Computed values

r2SCAN run on reduced-density amorphous InGaZnO4 (ρ = 5.24 g cm⁻³), O atom (bonded to 1 In, 1 Ga and 1 Zn; 2.57 Å from the defect) at interstitial H (charge -1; as a hydroxyl; nearest metals Zn at 2.5 Å, In at 2.7 Å, In at 2.7 Å, Zn at 3.1 Å and In at 3.3 Å) (remark: not checked against measurements; a learned potential made the glass; it may ionize in a larger cell; metals trap two of the electrons, and in HSE06 such forms are almost never as stable as charge +1; includes a lasting rearrangement of the glass; without the cell's charged background, about 0.2 eV higher per unit of positive charge; with the core hole its sign may differ) finished: initial-state O 1s binding-energy shift (relative to its element's mean in the defect-free film) = 0.00 eV, initial-state O 1s binding-energy shift (relative to the same atom without the defect) = 0.20 eV